DFT results

DFT (LDA) gives PtSi (Fm-3m) (remark: doubtful: it includes the strain energy of another functional's geometry) an energy relative to the Pnma phase of 374.1 meV/atom.
DFT-r2SCAN predicts that orthorhombic CaF₂ (No. 26) (remark: doubtful: it includes the strain energy of another functional's geometry) has an energy relative to the Pnma phase of 167.9 meV/atom.
DFT (LDA) predicts that trigonal BaCl₂ (No. 164) (remark: doubtful: it includes the strain energy of another functional's geometry) has an energy relative to the Pnma phase of 172.1 meV/atom.
DFT-PBE gives hexagonal GeS (No. 194) (remark: doubtful: it includes the strain energy of another functional's geometry) an energy relative to the Pnma phase of 114.9 meV/atom.
PET-MAD-S 1.6 (machine-learned potential) gives tetragonal CaH₂ (No. 136) an energy relative to the Pnma phase of 115.2 meV/atom.
DFT (LDA) predicts that rutile TiO₂ (No. 136) has an energy relative to the Pnma phase of -91.40 meV/atom.
LAK gives cubic NiSi (No. 216) (remark: doubtful: it includes the strain energy of another functional's geometry) an energy relative to the Pnma phase of 782.4 meV/atom.
rigid-ion Morse (force field) predicts that trigonal Mg₂SiO₄ (No. 164) (initial structure: C2/m) has an energy relative to the Pnma phase of 182.2 meV/atom.
SevenNet-0 (machine-learned potential) gives monoclinic ZrO₂ (No. 12) an energy relative to the Pnma phase of -106.8 meV/atom.
DFT (LDA) predicts that cubic BaH₂ (No. 225) (remark: doubtful: it includes the strain energy of another functional's geometry) has an energy relative to the Pnma phase of 68.20 meV/atom.
revPBE predicts that orthorhombic HAlO₂ (No. 36) (remark: doubtful: it includes the strain energy of another functional's geometry) has an energy relative to the Pnma phase of -15.84 meV/atom.
PBE+D3(BJ) predicts that orthorhombic SrSnO₃ (No. 74) (remark: doubtful: it includes the strain energy of another functional's geometry) has an energy relative to the Pnma phase of 6.65 meV/atom.
MS2 predicts that orthorhombic CaCo₂O₄ (No. 63) (remark: doubtful: it includes the strain energy of another functional's geometry) has an energy relative to the Pnma phase of 119.6 meV/atom.
MACE-MPA-0 (machine-learned potential) gives ferroelectric LiTaO₃ an energy relative to the Pnma phase of -112.6 meV/atom.
DFT-PBEsol gives tetragonal NaSbO₃ (No. 127) an energy relative to the Pnma phase of 30.11 meV/atom.
DFT (LDA) predicts that hexagonal GeSe (No. 186) has an energy relative to the Pnma phase of 155.9 meV/atom.
r²SCAN+rVV10 gives cubic perovskite NaMgF₃ an energy relative to the Pnma phase of 54.48 meV/atom.
r²SCAN+D3(BJ) gives Al2SiO5 (C2/c) (remark: doubtful: it includes the strain energy of another functional's geometry) an energy relative to the Pnma phase of 58.36 meV/atom.
DFT-PBEsol gives hexagonal PtGe (No. 194) (remark: doubtful: it includes the strain energy of another functional's geometry) an energy relative to the Pnma phase of 52.85 meV/atom.
MACE-MPA-0 (machine-learned potential) predicts that hexagonal Ca₂SiO₄ (No. 186) has an energy relative to the Pnma phase of 231.2 meV/atom.
DFT-PBE gives KNO3 (Pmmn) (started as P21/c) (remark: doubtful: it includes the strain energy of another functional's geometry) an energy relative to the Pnma phase of 36.53 meV/atom.
rSCAN gives cubic ZrSi (No. 225) (remark: doubtful: it includes the strain energy of another functional's geometry) an energy relative to the Pnma phase of 222.9 meV/atom.
DFT (LDA) predicts that HgO (Imm2) (remark: doubtful: it includes the strain energy of another functional's geometry) has an energy relative to the Pnma phase of 118.4 meV/atom.
SCAN predicts that CaCO3 (P321) (remark: doubtful: it includes the strain energy of another functional's geometry) has an energy relative to the Pnma phase of -3.92 meV/atom.